Task: estimate the r2SCAN meta-GGA result for an In atom (bonded to 5 O; 3.14 Å from the defect) at interstitial H (charge -1; as a hydroxyl; nearest metals In at 2.5 Å, In at 2.6 Å, In at 2.8 Å, In at 2.8 Å and In at 3.0 Å) in amorphous-phase In2O3 (remark: not checked against measurements; a learned potential made the glass; it may ionize in a larger cell; metals trap two of the electrons, and in HSE06 such forms are almost never as stable as charge +1; includes a lasting rearrangement of the glass; without the cell's charged background, about 0.2 eV higher per unit of positive charge; with the core hole its sign may differ).
Answer: initial-state contribution to the In 1s binding energy shift from the average over In atoms in the defect-free film 0.07 eV and ΔEB(In 1s, initial state) with respect to the same site in the defect-free cell 0.26 eV

Task: estimate the r2SCAN meta-GGA result for an In atom (bonded to 5 O; 2.80 Å from the defect) at interstitial H (charge +1; as a hydroxyl; nearest metals In at 2.7 Å, In at 2.7 Å, In at 2.8 Å, Ga at 3.0 Å and Ga at 3.4 Å) in amorphous In-Ga oxide (In:Ga = 1:1) (remark: not checked against measurements; a learned potential made the glass; without the cell's charged background, about 0.2 eV higher per unit of positive charge; with the core hole its sign may differ).
Answer: initial-state contribution to the In 1s binding energy shift from the average over In atoms in the defect-free film 0.27 eV and ΔEB(In 1s, initial state) with respect to the same site in the defect-free cell 0.36 eV